Pb4HfSnSb2O13 (Cm) by PBEsol → alloy formation enthalpy from the Imm2 parent compounds Pb<sub>4</sub>Hf<sub>2</sub>Sb<sub>2</sub>O<sub>13</sub> and Pb<sub>4</sub>Sn<sub>2</sub>Sb<sub>2</sub>O<sub>13</sub> 0.569 meV/atom